- Mg$_{4}$Zn$_{4}$Te$_{3}$Se$_{5}$ (P1): LDA (remark: doubtful: it includes the strain energy of another functional's geometry) energy of mixing from MgZnTe2 and MgZnSe2 in the Pm structure 14.21 meV/atom
- AgZn$_{3}$InS$_{5}$ (P1), Cd$_{Zn}$ center (site 1 of 6), 1-in-12 replacement: MACE-MPA-0 (machine-learned potential) substitution energy 0.4 eV
- YPtAs (P6$_{3}$/mmc), As$_{Pt}$ (q = 0) center, relative to the pure elements, supercell of 36 atoms: PBEsol formation energy 2.1 eV
- Au$_{2}$Ag$_{7}$ (P-62m), (10-10) surface, 6.9 Å slab: HSE12s (remark: doubtful: it includes the strain energy of another functional's geometry) surface energy 0.8 J/m2
- Ti$_{2}$Pt$_{9}$Ge (P4/mmm): r2SCAN (remark: doubtful: the average over energy may be far from the value at the Fermi level itself, and can even change the other way) density of states within about 0.4 eV of the Fermi level 0.503 states/eV per atom
- La$_{2}$Cr$_{4}$Si$_{3}$GeC$_{2}$ (I4mm): MACE-MPA-0 (machine-learned potential) transverse speed of sound in a polycrystal 3.738 km/s, elastic Debye temperature 501.7 K
- Ti$_{2}$V$_{5}$W$_{5}$ (P3m1), Mn$_{V}$ center (next to 2 Ti, 3 V and 9 W), 1-in-15 replacement: PBEsol substitution energy -0.2 eV
- Cr$_{3}$Co (Cmcm), (0 0 1) surface, 6.0 Å slab: r2SCAN (remark: doubtful) net magnetic moment 0.8 μB/atom
- Hf4AlGaS (P-1): PBEsol formation energy -0.7 eV/atom
- Ga$_{4}$As$_{3}$Bi (P-43m), Sb$_{Bi}$ center, 1-in-4 replacement: rVV10 (remark: doubtful: it includes the strain energy of another functional's geometry) substitution energy -0.5 eV
- zincblende AlP (F-43m), Mo$_{Al}$ center, 1-in-27 replacement: LDA (remark: doubtful: it includes the strain energy of another functional's geometry) substitution energy 3.4 eV
- MnFe$_{2}$ZnN (P4/mmm), Cd$_{Fe}$ center, 1-in-12 replacement: PBEsol+DMFT largest lasting moment of a d shell in the paramagnet 1.937 μB, largest instantaneous moment of a d shell 2.617 μB